Task: estimate the HSE06 hybrid DFT result for Sc2AlNbO7 [C2/m] (C2/m order with 100% unlike pairs).
Answer: strong-absorption onset (α = 10 μm⁻¹) 5.899 eV, reflectance R at λ = 589 nm 9.920 %, index of refraction at 589 nm 1.919, imaginary refractive index (589 nm) 0.000, index of refraction at 193 nm 2.554 and imaginary refractive index (193 nm) 0.484

Q: What does DD-r2SCANH give for NaTaF6 [R-3m]?
A: The strong-absorption onset (α = 10 μm⁻¹) is 12.61 eV, the reflectance R at λ = 589 nm is 2.148 %, the index of refraction at 589 nm is 1.343, the imaginary refractive index (589 nm) is 0.000, the index of refraction at 193 nm is 1.386 and the imaginary refractive index (193 nm) is 0.000.

Task: estimate the DFT (PBEsol) result for rhombohedral Ag$_3$TiF$_7$ [R3m].
Answer: strong-absorption onset (α = 10 μm⁻¹) 2.497 eV, reflectance R at λ = 589 nm 14.86 %, index of refraction at 589 nm 2.230, imaginary refractive index (589 nm) 0.211, index of refraction at 193 nm 1.872 and imaginary refractive index (193 nm) 0.617

Q: What does evGW0@PBEsol give for trigonal SrBi$_2$O$_6$ [P$\bar{3}$1m] (+2% strain applied along the [11$\bar{2}$0] axis)?
A: The strong-absorption onset (α = 10 μm⁻¹) is 3.568 eV, the reflectance R at λ = 589 nm is 12.21 %, the index of refraction at 589 nm is 2.074, the imaginary refractive index (589 nm) is 0.000, the index of refraction at 193 nm is 2.040 and the imaginary refractive index (193 nm) is 0.591.

Task: estimate the r2SCAN meta-GGA result for La2MoO6 [I-42m].
Answer: strong-absorption onset (α = 10 μm⁻¹) 4.494 eV, reflectance R at λ = 589 nm 13.28 %, index of refraction at 589 nm 2.147, imaginary refractive index (589 nm) 0.000, index of refraction at 193 nm 2.423 and imaginary refractive index (193 nm) 1.207

Q: What does HSE06 hybrid DFT give for hexagonal LaCuS$_2$ [P6$_3$/mmc]?
A: The strong-absorption onset (α = 10 μm⁻¹) is 3.895 eV, the reflectance R at λ = 589 nm is 14.36 %, the index of refraction at 589 nm is 2.220, the imaginary refractive index (589 nm) is 0.000, the index of refraction at 193 nm is 2.200 and the imaginary refractive index (193 nm) is 1.363.

Task: estimate the r2SCAN meta-GGA result for monoclinic In$_3$GaAl$_2$As$_6$ [Cm] (+2.4% biaxial (001) strain at constant perpendicular cell length).
Answer: strong-absorption onset (α = 10 μm⁻¹) 1.922 eV, reflectance R at λ = 589 nm 37.88 %, index of refraction at 589 nm 4.056, imaginary refractive index (589 nm) 0.745, index of refraction at 193 nm 1.135 and imaginary refractive index (193 nm) 2.504

Task: estimate the HSE06 hybrid DFT result for Ag3CuS2 [I41/a] (+1.6% biaxial strain in the (001) plane).
Answer: strong-absorption onset (α = 10 μm⁻¹) 2.659 eV, reflectance R at λ = 589 nm 28.44 %, index of refraction at 589 nm 3.284, index of refraction at 193 nm 1.962 and imaginary refractive index (193 nm) 1.756

Q: What does M05-2X give for rhombohedral La$_2$PbI$_2$ [R$\bar{3}$m] ((001)-plane biaxial strain: +1%)?
A: The strong-absorption onset (α = 10 μm⁻¹) is 3.055 eV, the reflectance R at λ = 589 nm is 22.14 %, the index of refraction at 589 nm is 2.778, the imaginary refractive index (589 nm) is 0.000, the index of refraction at 193 nm is 2.485 and the imaginary refractive index (193 nm) is 1.675.

Q: What does CAM-B3LYP give for CaTiP2O8 [C2/m] (+3.6% biaxial strain in the (100) plane)?
A: The strong-absorption onset (α = 10 μm⁻¹) is 7.631 eV, the reflectance R at λ = 589 nm is 5.838 %, the index of refraction at 589 nm is 1.637, the imaginary refractive index (589 nm) is 0.000, the index of refraction at 193 nm is 1.839 and the imaginary refractive index (193 nm) is 0.000.

Q: What does BEEF-vdW give for orthorhombic Ca$_2$CdZnSe$_4$ [Fmm2]?
A: The strong-absorption onset (α = 10 μm⁻¹) is 2.754 eV, the reflectance R at λ = 589 nm is 20.73 %, the index of refraction at 589 nm is 2.650, the imaginary refractive index (589 nm) is 0.223, the index of refraction at 193 nm is 1.491 and the imaginary refractive index (193 nm) is 1.518.

Q: What does r2SCAN meta-GGA give for SrBi2HfO6 [R3]?
A: The strong-absorption onset (α = 10 μm⁻¹) is 3.614 eV, the reflectance R at λ = 589 nm is 17.04 %, the index of refraction at 589 nm is 2.406, the imaginary refractive index (589 nm) is 0.000, the index of refraction at 193 nm is 1.929 and the imaginary refractive index (193 nm) is 1.581.

Task: estimate the HSEsol result for trigonal MgCd$_3$SeTe$_3$ [P3m1] ((0001)-plane biaxial strain: -2.4%).
Answer: strong-absorption onset (α = 10 μm⁻¹) 3.048 eV, reflectance R at λ = 589 nm 21.72 %, index of refraction at 589 nm 2.740, imaginary refractive index (589 nm) 0.114, index of refraction at 193 nm 1.843 and imaginary refractive index (193 nm) 2.143

Q: What does HSE06 hybrid DFT give for InCdGaF6 [P312]?
A: The strong-absorption onset (α = 10 μm⁻¹) is 4.352 eV, the reflectance R at λ = 589 nm is 5.895 %, the index of refraction at 589 nm is 1.641, the imaginary refractive index (589 nm) is 0.000, the index of refraction at 193 nm is 1.674 and the imaginary refractive index (193 nm) is 0.546.

Q: What does r2SCAN meta-GGA give for monoclinic Hg$_2$Mg$_2$S$_3$Te [Cm]?
A: The strong-absorption onset (α = 10 μm⁻¹) is 2.227 eV, the reflectance R at λ = 589 nm is 22.47 %, the index of refraction at 589 nm is 2.735, the imaginary refractive index (589 nm) is 0.399, the index of refraction at 193 nm is 2.239 and the imaginary refractive index (193 nm) is 1.541.

Q: What does HSE06 hybrid DFT give for hexagonal LaCuO$_2$ [P6$_3$/mmc]?
A: The strong-absorption onset (α = 10 μm⁻¹) is 4.017 eV, the reflectance R at λ = 589 nm is 11.24 %, the index of refraction at 589 nm is 2.009, the imaginary refractive index (589 nm) is 0.000, the index of refraction at 193 nm is 1.846 and the imaginary refractive index (193 nm) is 0.598.

Task: estimate the r2SCAN meta-GGA result for tetragonal Pb$_2$HfTiO$_6$ [P4/mmm].
Answer: strong-absorption onset (α = 10 μm⁻¹) 3.441 eV, reflectance R at λ = 589 nm 21.78 %, index of refraction at 589 nm 2.750, imaginary refractive index (589 nm) 0.000, index of refraction at 193 nm 2.477 and imaginary refractive index (193 nm) 1.472

Q: What does r2SCAN meta-GGA give for orthorhombic MgZnGa$_2$Al$_2$O$_8$ [Imm2] ((001)-plane biaxial strain: -0.5%)?
A: The strong-absorption onset (α = 10 μm⁻¹) is 5.391 eV, the reflectance R at λ = 589 nm is 8.464 %, the index of refraction at 589 nm is 1.821, the imaginary refractive index (589 nm) is 0.000, the index of refraction at 193 nm is 2.039 and the imaginary refractive index (193 nm) is 0.269.

Q: What does HSE06 hybrid DFT give for rhombohedral Ti$_2$PtNiSi$_2$ [R3m] (uniaxially strained by +2.4% along [11$\bar{2}$0], zero transverse strain)?
A: The strong-absorption onset (α = 10 μm⁻¹) is 1.937 eV, the reflectance R at λ = 589 nm is 51.24 %, the index of refraction at 589 nm is 5.815, the imaginary refractive index (589 nm) is 1.120, the index of refraction at 193 nm is 2.010 and the imaginary refractive index (193 nm) is 2.205.

Q: What does sX-LDA give for monoclinic CuBSSe [Cc] ((100)-plane biaxial strain: +0.8%)?
A: The strong-absorption onset (α = 10 μm⁻¹) is 3.584 eV, the reflectance R at λ = 589 nm is 24.24 %, the index of refraction at 589 nm is 2.939, the imaginary refractive index (589 nm) is 0.000, the index of refraction at 193 nm is 2.196 and the imaginary refractive index (193 nm) is 1.279.

Task: estimate the r2SCAN0 result for tetragonal Ag$_2$MgSiO$_4$ [I$\bar{4}$].
Answer: strong-absorption onset (α = 10 μm⁻¹) 6.067 eV, reflectance R at λ = 589 nm 7.692 %, index of refraction at 589 nm 1.768, imaginary refractive index (589 nm) 0.000, index of refraction at 193 nm 2.011 and imaginary refractive index (193 nm) 0.178

Task: estimate the DFT (PBEsol) result for rhombohedral Ag$_3$ZrF$_7$ [R3m].
Answer: strong-absorption onset (α = 10 μm⁻¹) 2.785 eV, reflectance R at λ = 589 nm 11.66 %, index of refraction at 589 nm 2.013, imaginary refractive index (589 nm) 0.192, index of refraction at 193 nm 1.843 and imaginary refractive index (193 nm) 0.465

Q: What does DFT (PBEsol) give for β-NaFeO2-type MgSiN$_2$ (under an applied pressure of 2 GPa)?
A: The strong-absorption onset (α = 10 μm⁻¹) is 5.311 eV, the reflectance R at λ = 589 nm is 13.80 %, the index of refraction at 589 nm is 2.182, the imaginary refractive index (589 nm) is 0.000, the index of refraction at 193 nm is 2.932 and the imaginary refractive index (193 nm) is 0.946.

Q: What does r2SCAN meta-GGA give for monoclinic SrW$_2$S$_6$ [C2/m]?
A: The strong-absorption onset (α = 10 μm⁻¹) is 1.198 eV, the reflectance R at λ = 589 nm is 31.16 %, the index of refraction at 589 nm is 3.113, the imaginary refractive index (589 nm) is 1.083, the index of refraction at 193 nm is 2.033 and the imaginary refractive index (193 nm) is 1.738.